First-principles data

CaPu4O12 [C2/m] / r2SCAN / distance to the next valence band of its spin: 0.00 eV
Mg2FeTaO6 [P21/m] / r2SCAN+U / distance to the next valence band of its spin: 0.00 eV
La2MnO2Se2 [P-4m2] / r2SCAN / distance to the next valence band of its spin: 0.00 eV
CuPdBr6 [C2/m] / r2SCAN+rVV10 / distance to the next valence band of its spin: 0.00 eV
Rb3Ho3US8 [R-3m] / r2SCAN+rVV10 / distance to the next valence band of its spin: 0.06 eV
C6H8MnO4 [C2/c] / r2SCAN+rVV10 / distance to the next valence band of its spin: 0.06 eV
K2SrNp2O7 [I4/mmm] / r2SCAN / distance to the next valence band of its spin: 0.83 eV
ZnCoF4 [C2/c] / r2SCAN+U / distance to the next valence band of its spin: 0.00 eV
CrMo2Se2S4 [R3m] / r2SCAN+rVV10 / distance to the next valence band of its spin: 0.18 eV
Y2IrO6 [P42/mnm] / r2SCAN / distance to the next valence band of its spin: 0.02 eV
TaMo2O6 [P42nm] / r2SCAN+U / distance to the next valence band of its spin: 0.57 eV
C3H7NNiO7 [P212121] / r2SCAN+U+rVV10 / distance to the next valence band of its spin: 0.00 eV